Mg₃Zn₄O₇ [Cm, no. 8], Cm configuration, 52% heteroatomic pairs by LAK (remark: doubtful: it includes the strain energy of another functional's geometry) => E_rel (reference: Cm ordering, 48% unlike pairs) -0.641 meV atom⁻¹
In2TeSe [Cm] by PBE+D3(BJ) => E_rel (reference: Cm ordering, 48% unlike pairs) 4.278 meV atom⁻¹
Ga4Al3As7 [Cm], Cm order with 43% unlike pairs by PBEsol (remark: doubtful: it includes the strain energy of another functional's geometry) => E_rel (reference: Cm ordering, 48% unlike pairs) -0.292 meV atom⁻¹